Computed values

Compound, Symmetry, Case, Theory, Result
ScY2, "Cmcm, No. 63", on the lattice of La2Sc, SG4, D(E) averaged from about 0.4 eV below to about 0.4 eV above E_F 1.816 states/eV per atom
BaSb2O6, "C2/m, No. 12", -, r²SCAN, electron effective mass 0.45 mₑ